Crystal & Symmetry & Case & Method & Remark & E$_{surf}$ [J/m^2] \\
\hline
LaAgSe2 & P21/c & (110) surface & DFT (r2SCAN) & - & 0.54 \\
BaBiFeTiO6 & Pmc21 & (111) surface & r2SCAN+U & perhaps lowered by a distortion & 1.07 \\
Be$_5$CdSe$_6$ & P2$_1$, #4 & (10-1) surface & DFT (r2SCAN) & - & 0.38 \\
D022 Pt$_3$Ta & - & (116) surface & DFT (r2SCAN) & - & 2.35 \\
MgHf3B8 & P6/mmm & (20-21) surface & DFT (r2SCAN) & - & 2.78 \\
Pt$_3$CuBS$_5$ & P222$_1$, #17 & (151) surface & DFT (r2SCAN) & may be polar & 0.87 \\
Zn$_2$AgTlAs$_2$Se$_6$ & I222, #23 & (101) surface & DFT (r2SCAN) & - & 0.35 \\
CdAuAg$_3$Ba & P-6m2, #187 & (10-10) surface & DFT (r2SCAN) & - & 0.69 \\